DFT results

We ran r2SCAN with HSE06 band edges on a hydrogen interstitial defect in hexagonal indium(III) nitride (remark: this method missed its lab check) and found that its most positive stable charge state is 1 e and its lowest stable charge state q is 0.00 e.